Q: What does r²SCAN+rVV10 give for Cs2O (P-3m1)?
A: The effective mass of holes in the a–b plane is 2.1 m0 and the c-axis hole mass m_h,c is 1.3 m0.